the reaction Ru(acac)3(g) + Al(CH3)3(g) → RuAl(s) + Hacac(g) + 3/2 CH3CCC(CH3)O(g) + CH3CHO(g) + 3/2 CO(g) + 1/2 H2(g) + 2 CH4(g) (Hacac: acetylacetone (enol), acac: acetylacetonate) was studied in rev-vdW-DF2 (remark: this method missed its lab check, putting depositions too far uphill), where its reaction energy from total electronic energies equals 2.84 eV, its Gibbs free energy of reaction at 200 °C and 1 bar partial pressure of each gas equals -1.68 eV, its Gibbs free energy of reaction at 300 °C and 1 bar partial pressure of each gas equals -2.53 eV and its Gibbs free energy of reaction at 400 °C and 1 bar partial pressure of each gas equals -3.37 eV.
Within ωB97M-V//ωB97X-D3(BJ), gaseous SiH2(OH2) (name: aquadihydridosilicon) is found to have a positive-ion energy change on relaxing from the neutral's geometry of -0.74 eV.